DFT results

DFT (r2SCAN) run on amorphous In-Ga-Zn oxide (In:Ga:Zn = 1:2:1), Zn atom (bonded to 4 O at 1.93 to 2.02 Å), defect-free, quenched sample 6 (remark: such values missed their lab check; a learned potential made the glass) finished: ⁶⁷Zn quadrupole coupling C_Q (eQV_zz/h) = -13.4 MHz, asymmetry ηQ of the quadrupole coupling tensor = 0.61